1. KTi2ICl4 (C2/m): r2SCAN+U computed E$_{gap}$ 2.27 eV
2. L21 FeRu$_{2}$Si: r2SCAN+rVV10 E$_{f}$ -0.46 eV per atom
3. cerium iridium zinc silicide (CeIr$_{2}$ZnSi) (P4/nmm): DFT (PBE) atomic volume 17.7 Å^3/atom
4. TcO(SO$_{4}$)·H$_{2}$O (P-1): r2SCAN meta-GGA E$_{f}$ -1.31 eV per atom
5. Nd2BC (C2/m): r2SCAN+rVV10 (remark: 4f moments left out) net spin moment 0.00 μ_B/atom
6. rhombohedral neodymium oxide fluoride: DFT (PBE) bulk modulus B$_{0}$ 118 GPa
7. molybdenum cobalt boride (MoCo$_{2}$B$_{4}$) (Immm): r2SCAN meta-GGA density ρ 7.53 g cm⁻³, energy above the convex hull of competing phases 12 meV per atom, cohesive energy (E$_{coh}$) 6.04 eV per atom, density of states at the Fermi level 0.26 per eV per atom
8. BeF$_{7}$SiTl (P3m1): r2SCAN0 computed smallest direct band-gap energy E$_{g}$,dir 7.79 eV, computed band gap with SOC 7.42 eV, density ρ 4.21 g cm⁻³, energy above the convex hull of competing phases 71 meV per atom